Si(111) surface with each outermost Si atom capped by one H atom, surface Si atom (bonded to 2 Si, and to 2 O of the adsorbate; 0.5 Å above the adsorbate-free surface's top heavy atom) beside intact adsorbed RuO4, surface coverage 0.87 nm⁻²
functional: PBEsol ΔSCF on r²SCAN+rVV10 geometries
remark: its lab check passed, but had no case like this; at best metastable, as a reacted form is lower; a bond of the surface opens
Si 2p3/2 BE (vs. E_vac of the adsorbate-free surface, one-point calibration to experiment): 105.26 eV
E_B(Si 2p3/2) − E_B(substrate Si 2p3/2): 1.14 eV

amorphous SiO2 with 4.1 OH per nm², Si atom (in Cl4Si2; bonded to Cl and Si, and to 2 O of the surface) of the adsorbed product of the step O-H* + O-Si(SiCl3)Cl2* → (O)2Si(SiCl3)Cl* + HCl (earlier: Si2Cl6 binds at O-H and loses Cl as HCl; SiCl3 = trichlorosilyl), coverage 0.69 per nm²
functional: r²SCAN ΔSCF on r²SCAN+rVV10 geometries
remark: its lab check passed, but had no case like this; one small patch, and a learned potential made the glass; the surface is metastable, as it has a lower form; the product may have lower forms
Si 2p3/2 BE (vs. E_vac of the adsorbate-free surface, one-point calibration to experiment): 108.55 eV
E_B(Si 2p3/2) − E_B(substrate Si 2p3/2): -0.31 eV
initial-state term of ΔE_B(Si 2p3/2) relative to the substrate line: 0.17 eV
final-state contribution to the Si 2p3/2 core-level shift relative to the substrate peak: -0.48 eV